DFT results

Task: estimate the r2SCAN result for the v(Al)-v(N) associate in wurtzite AlN (P6₃mc, hexagonal) (spin-polarized, total moment 1 μB at charge state +1 and 0 μB at charge state 0, not the lowest-energy structure but a metastable one at charge state 0) (remark: such values missed their lab check).
Answer: emission width at 0 K (electron capture at charge +1) 0.54 eV and emission width at 0 K (hole capture at charge 0) 0.41 eV

Task: estimate the HSE06 result for the La(Hf)-Cuᵢ associate in m-HfO₂ (overall spin moment 1 μB when the defect charge is -1, 0 μB when it is -2) (remark: one charge is never the lowest (negative U); the host also self-traps holes; such values missed their lab check).
Answer: emission width at 0 K (hole capture at charge -2) 0.50 eV